Computed values

| crystal | symmetry | functional | ΔHf [eV atom⁻¹] |
|---|---|---|---|
| Al5 Zn3 | #166 | r²SCAN | 0.04 |